Simulation summary

Within PBEsol+DMFT, Zr2CoNiBi2 (space group P-4m2, tetragonal) is found to have a max. long-lived d moment (PM state) of 0.097 μB, a largest instantaneous d-electron local moment of 1.365 μB and a quasi-particle mass in units of the bare band mass of 1.073.
Within MS-PBEl, Sr2CoPd3Al4 (space group P-4m2) is found to have a D(E) averaged from about 0.2 eV below to about 0.2 eV above EF of 0.552 states/eV per atom, an electron spin polarization in an energy window around EF of -3.46 % and a maximum local spin moment of 1.167 μB.
ScHfIrCo (space group F-43m) (-2% biaxial strain in the (110) plane) was studied in r²SCAN+SOC, where its magnetic moment per atom equals 0.3 μ_B/atom.
Ta3Rh5 (space group Cmmm, orthorhombic) (+2.4% (010) biaxial strain) was studied in PBEsol, where its cell volume per atom equals 15 Å³/atom.